Simulation summary

| Formula | Space group | System | Method | Result |
|---|---|---|---|---|
| Sc2Rh5Sb | Pbam, No. 55 | - | r2SCAN meta-GGA | crystal density 9.70 g/cm³; energy relative to competing phases -108 meV atom⁻¹; atomisation energy per atom 5.59 eV atom⁻¹; D(EF) 0.53 per eV per atom |
| YGa3N4 | Cm, No. 8 | (10-1) surface plane | r2SCAN meta-GGA | surface energy σ 1.31 J/m2 |
| Zr4N5 | C2/m | (001) surface | the study of adsorption in the RPA (on RPBE's orbitals and structures) | E_top − E_other for CO (RPA, most favorable other site) 0.04 eV |
| Mn2VSi | Fm-3m, No. 225 | (110) surface plane, slab: large | r2SCAN meta-GGA | H adsorption energy (r2SCAN) -1.048 eV |